Computed values

Task: estimate the r2SCAN+SOC result for MgYAgAu (I4/mmm).
Answer: mean density of states in a window of roughly ±0.4 eV centred on EF 0.492 states/eV per atom and excess enthalpy over a mechanical mixture of P4/mmm MgYAu2 and P4/mmm MgYAg2 -13.58 meV per atom

Q: What does DFT-LDA give for the point defect C_N in Ti2InN (No. 160) (substituted fraction x = 1/7) (remark: doubtful: the average over energy may be far from the value at the Fermi level itself, and can even change the other way)?
A: The mean density of states in a window of roughly ±0.4 eV centred on EF is 0.534 states/eV per atom.

Q: What does GGA-PBEsol give for a neutral Al vacancy (site 2 of 4) in TiTaPt2Al4 (Pmm2) (32-atom cell)?
A: The mean density of states in a window of roughly ±0.4 eV centred on EF is 0.706 states/eV per atom.

Q: What does GGA-PBEsol give for V substituting for W in TaWMoP3 (R3) (1 in 4)?
A: The mean density of states in a window of roughly ±0.4 eV centred on EF is 0.457 states/eV per atom.

Task: estimate the r2SCAN meta-GGA result for the neutral point defect V_Al in Ag3GaAl2 (No. 59) (24-atom host supercell).
Answer: mean density of states in a window of roughly ±0.4 eV centred on EF 0.274 states/eV per atom

Task: estimate the BEEF-vdW result for TiNb5CoNi5 (No. 44).
Answer: mean density of states in a window of roughly ±0.4 eV centred on EF 1.036 states/eV per atom

Task: estimate the HSE06 hybrid DFT result for Bi substituting for Sb in YbCuSb (Cmc21) (1 in 8).
Answer: mean density of states in a window of roughly ±0.4 eV centred on EF 0.061 states/eV per atom

Task: estimate the GGA-PBEsol result for the neutral point defect V_Sn (site 2 of 3) in AgIn6Au5Sn3 (No. 1) (30-atom host supercell).
Answer: mean density of states in a window of roughly ±0.4 eV centred on EF 0.365 states/eV per atom

Task: estimate the HSE06 hybrid DFT result for the point defect W_Ta in TaNb2Ru5 (No. 55) (substituted fraction x = 1/4).
Answer: mean density of states in a window of roughly ±0.4 eV centred on EF 0.324 states/eV per atom

Q: What does r2SCAN+SOC give for the point defect Mo_Ta in ZrTaIr2Si2 (No. 11) (substituted fraction x = 1/4)?
A: The mean density of states in a window of roughly ±0.4 eV centred on EF is 0.444 states/eV per atom.

Q: What does HSEsol give for CaRuGa2 (No. 166)?
A: The mean density of states in a window of roughly ±0.4 eV centred on EF is 0.385 states/eV per atom.

Q: What does GGA-PBEsol give for the neutral point defect V_Fe in TiFeSi (No. 189) (27-atom host supercell)?
A: The mean density of states in a window of roughly ±0.4 eV centred on EF is 0.725 states/eV per atom, the net spin magnetic moment per cell is 0.000 μB and the largest atomic spin magnetic moment is 0.000 μB.

Q: What does GGA-PBEsol give for ZnBi2O6 (P-31m)?
A: The mean density of states in a window of roughly ±0.4 eV centred on EF is 0.411 states/eV per atom.

Task: estimate the GGA-PBEsol result for the point defect Re_Co (12-fold site) in Co2Al5 (No. 194) (substituted fraction x = 1/8).
Answer: mean density of states in a window of roughly ±0.4 eV centred on EF 0.389 states/eV per atom

Task: estimate the HISS result for the neutral point defect P_Cu (site 2 of 2) in Y2Cu2P3 (No. 2) (28-atom host supercell) (remark: doubtful: the average over energy may be far from the value at the Fermi level itself, and can even change the other way).
Answer: mean density of states in a window of roughly ±0.4 eV centred on EF 0.093 states/eV per atom

Task: estimate the r2SCAN+D3(BJ)-ATM result for the neutral point defect V_Cu (next to 10 Cu and 2 Zn) in Cu7Zn (No. 225) (32-atom host supercell).
Answer: mean density of states in a window of roughly ±0.4 eV centred on EF 0.289 states/eV per atom

Task: estimate the rMS-RPBEl result for the point defect Co_Mo (12-fold site) in Mo3B2 (No. 127) (substituted fraction x = 1/18).
Answer: mean density of states in a window of roughly ±0.4 eV centred on EF 0.507 states/eV per atom

Task: estimate the GGA-PBEsol result for the point defect Si_In (site 1 of 2) in InSb-IV (No. 63) (substituted fraction x = 1/12).
Answer: mean density of states in a window of roughly ±0.4 eV centred on EF 0.428 states/eV per atom

Q: What does GGA-PBEsol give for alpha-MoB2 (No. 191)?
A: The mean density of states in a window of roughly ±0.4 eV centred on EF is 0.480 states/eV per atom.

Task: estimate the HSE12 result for the neutral point defect Co_i in CaRuCoSi2 (No. 119) (25-atom host supercell).
Answer: mean density of states in a window of roughly ±0.4 eV centred on EF 0.328 states/eV per atom

Task: estimate the HSE06 hybrid DFT result for the point defect La_Y (next to 6 S) in Y6Se2S3 (No. 12) (substituted fraction x = 1/18).
Answer: mean density of states in a window of roughly ±0.4 eV centred on EF 0.489 states/eV per atom

Task: estimate the OFR2 result for Rh6Al2B (No. 225).
Answer: mean density of states in a window of roughly ±0.4 eV centred on EF 0.741 states/eV per atom

Q: What does HSE06 hybrid DFT give for PdNiPtSi2 (No. 26)?
A: The mean density of states in a window of roughly ±0.4 eV centred on EF is 0.113 states/eV per atom, the G_Hill is 53.80 GPa, the modulus of elasticity (Hill average) is 148.2 GPa, the highest Γ-point phonon frequency of the simulation cell is 437.5 cm-1, the Voigt-Reuss-Hill Poisson ratio ν_VRH is 0.377 and the longitudinal sound velocity vl (polycrystalline) is 5.092 km/s.

Task: estimate the r2SCAN+rVV10 result for the point defect Sc_W (site 1 of 2) in NbW2MoTe8 (No. 156) (substituted fraction x = 1/6).
Answer: mean density of states in a window of roughly ±0.4 eV centred on EF 0.426 states/eV per atom

Q: What does vdW-DF-cx give for Co2Zn2SnGe (Amm2)?
A: The mean density of states in a window of roughly ±0.4 eV centred on EF is 0.623 states/eV per atom.

Q: What does SOGGA give for Tl8Al (C2/m)?
A: The mean density of states in a window of roughly ±0.4 eV centred on EF is 0.441 states/eV per atom.

Task: estimate the r2SCAN-L result for Pt2Ni2Cu3Ru (No. 107).
Answer: mean density of states in a window of roughly ±0.4 eV centred on EF 1.248 states/eV per atom, degree of spin polarisation around EF -23.49 % and largest atomic spin magnetic moment 0.451 μB

Q: What does GGA-PBEsol give for the neutral point defect V_Al (site 4 of 8) in IrRh2Al8 (No. 1) (33-atom host supercell)?
A: The mean density of states in a window of roughly ±0.4 eV centred on EF is 0.352 states/eV per atom.

Q: What does DFT-LDA give for Nb2Co3Ge (No. 194)?
A: The mean density of states in a window of roughly ±0.4 eV centred on EF is 1.203 states/eV per atom.

Task: estimate the HSE06 hybrid DFT result for Ti3VC3 (No. 63).
Answer: mean density of states in a window of roughly ±0.4 eV centred on EF 0.308 states/eV per atom

Q: What does GGA-PBEsol give for VPt6Pd (P4/mmm)?
A: The mean density of states in a window of roughly ±0.4 eV centred on EF is 1.078 states/eV per atom.

Task: estimate the HSE06 hybrid DFT result for β-LiSn.
Answer: mean density of states in a window of roughly ±0.4 eV centred on EF 0.224 states/eV per atom